Calculated properties

crystal & symmetry & system & theory & remark & result \\
\hline
Cr0.75V0.25B & Cmcm & random alloy & DFT (r2SCAN) & - & mean sizes of spin moments in atomic spheres (Cr) 0.32 μB \\
Ni₀.₂₅Cr₀.₇₅Si & P2₁3 & disordered solid solution & DFT (r2SCAN) & - & mean sizes of spin moments in atomic spheres (Cr) 1.33 μB \\
Mn₀.₇₅Cr₀.₂₅As & P6₃/mmc & disordered solid solution & DFT (r2SCAN) & - & mean sizes of spin moments in atomic spheres (Mn) 3.76 μB; mean sizes of spin moments in atomic spheres (Cr) 3.11 μB; mean sizes of spin moments in atomic spheres (As) 0.18 μB \\
LuBiRu2O7 & Fd-3m & random alloy & DFT (r2SCAN) & - & mean sizes of spin moments in atomic spheres (Ru) 1.05 μB \\
In₀.₇₅Fe₀.₂₅PO₄ & Cmcm & disordered solid solution & r²SCAN+U & - & mean sizes of spin moments in atomic spheres (Fe) 4.00 μB \\
Cr₀.₂₅Hf₀.₇₅N & Fm3̄m & disordered solid solution & DFT (r2SCAN) & - & mean sizes of spin moments in atomic spheres (Cr) 2.42 μB \\
LaCu0.75Ga0.25O3 & R-3c & random alloy & DFT (r2SCAN) & - & mean sizes of spin moments in atomic spheres (Cu) 0.77 μB \\
MnNi₀.₇₅Co₀.₂₅Si & Pnma & disordered solid solution & DFT (r2SCAN) & - & mean sizes of spin moments in atomic spheres (Mn) 3.18 μB; mean sizes of spin moments in atomic spheres (Ni) 0.12 μB; mean sizes of spin moments in atomic spheres (Co) 0.67 μB; mean sizes of spin moments in atomic spheres (Si) 0.11 μB \\
La3Ir0.5Nb0.5O7 & Cmcm & random alloy & DFT (r2SCAN) & - & mean sizes of spin moments in atomic spheres (Ir) 0.80 μB \\
Cr₀.₂₃₈Hf₀.₇₆₂Se₂ & P3̄m1 & disordered solid solution & r²SCAN+rVV10 & - & mean sizes of spin moments in atomic spheres (Cr) 2.82 μB \\
Ca₀.₂₅Y₁.₇₅Ru₂O₇ & Fd3̄m & disordered solid solution & DFT (r2SCAN) & - & mean sizes of spin moments in atomic spheres (Ru) 1.20 μB \\
Ru₀.₇₅Ta₁.₂₅O₅ & C2/c & disordered solid solution & DFT (r2SCAN) & - & mean sizes of spin moments in atomic spheres (Ru) 1.22 μB; mean sizes of spin moments in atomic spheres (O) 0.07 μB \\
Ca₀.₁₂₅Sr₀.₈₇₅V₃O₇ & Pnma & disordered solid solution & r²SCAN+U & - & mean sizes of spin moments in atomic spheres (V) 0.70 μB \\
GdCr₀.₂₅Ti₀.₇₅O₃ & Pnma & disordered solid solution & r²SCAN+U & - & mean sizes of spin moments in atomic spheres (Gd) 6.83 μB; mean sizes of spin moments in atomic spheres (Ti) 0.66 μB; mean sizes of spin moments in atomic spheres (Cr) 2.44 μB \\
Cr₀.₂₇₈Nb₀.₇₂₂Si₂ & P6₂22 & disordered solid solution & DFT (r2SCAN) & - & mean sizes of spin moments in atomic spheres (Cr) 0.96 μB \\
Fe₀.₃₇₅Ga₀.₆₂₅As & F4̄3m & disordered solid solution & DFT (r2SCAN) & - & mean sizes of spin moments in atomic spheres (Fe) 3.38 μB \\
Ti₅Se₃Te & I4/m & disordered solid solution & DFT (r2SCAN) & - & mean sizes of spin moments in atomic spheres (Ti) 0.52 μB \\
Ga₀.₂₅Fe₁.₇₅O₃ & R3̄c & disordered solid solution & r²SCAN+U & - & mean sizes of spin moments in atomic spheres (Fe) 3.89 μB \\
Sr₁.₅Ba₀.₅Ti₆O₁₃ & C2/m & disordered solid solution & r²SCAN+U & - & mean sizes of spin moments in atomic spheres (Ti) 0.16 μB \\
Ba₀.₂₅Sr₀.₇₅Gd₂O₄ & Pnma & disordered solid solution & DFT (r2SCAN) & - & mean sizes of spin moments in atomic spheres (Gd) 6.84 μB \\
Ta0.5W0.5Se2 & P63/mmc & random alloy & r²SCAN+rVV10 & - & mean sizes of spin moments in atomic spheres (Ta) 0.06 μB; mean sizes of spin moments in atomic spheres (W) 0.11 μB \\
Cr₀.₇₅V₂.₂₅S₄ & C2/m & disordered solid solution & DFT (r2SCAN) & - & mean sizes of spin moments in atomic spheres (V) 1.80 μB; mean sizes of spin moments in atomic spheres (Cr) 2.69 μB \\
Ag₀.₅Ga₁.₅O₃ & C2/m & disordered solid solution & DFT (r2SCAN) & The cell didn't keep the structure that is given, since its atoms moved up to 0.9 Å from their sites, so its values are those of a distorted form & mean sizes of spin moments in atomic spheres (Ag) 0.11 μB \\
Cu₂Cd₀.₅Fe₀.₅GeSe₄ & I4̄2m & disordered solid solution & DFT (r2SCAN) & - & mean sizes of spin moments in atomic spheres (Fe) 3.29 μB \\
Sr₂V₀.₂₅Rh₀.₇₅O₄ & I4/mmm & disordered solid solution & r²SCAN+U & - & mean sizes of spin moments in atomic spheres (Rh) 0.35 μB \\
Nb1.875Mo0.125O5 & C2/c & random alloy & DFT (r2SCAN) & - & mean sizes of spin moments in atomic spheres (Mo) 0.37 μB \\
Ca₀.₇₅Sr₀.₂₅V₃O₇ & Pnma & disordered solid solution & r²SCAN+U & - & mean sizes of spin moments in atomic spheres (V) 0.70 μB \\
Ni0.375Mg0.625MoO4 & P2/c & random alloy & r²SCAN+U & - & mean sizes of spin moments in atomic spheres (Ni) 1.69 μB \\
Cr₀.₇₅V₀.₂₅ & Im3̄m & disordered solid solution & DFT (r2SCAN) & - & mean sizes of spin moments in atomic spheres (Cr) 2.29 μB; mean sizes of spin moments in atomic spheres (V) 1.20 μB \\
Mn₀.₅Mg₀.₅V₂O₄ & I4₁/a & disordered solid solution & r²SCAN+U & - & mean sizes of spin moments in atomic spheres (Mn) 4.01 μB; mean sizes of spin moments in atomic spheres (V) 1.51 μB \\
Mn₀.₅Cr₀.₅Au₄ & I4/m & disordered solid solution & DFT (r2SCAN) & - & mean sizes of spin moments in atomic spheres (Cr) 3.76 μB; mean sizes of spin moments in atomic spheres (Mn) 4.30 μB \\
Tc₀.₁₃₃Si₀.₈₆₇C & F4̄3m & disordered solid solution & DFT (r2SCAN) & - & mean sizes of spin moments in atomic spheres (Tc) 0.62 μB \\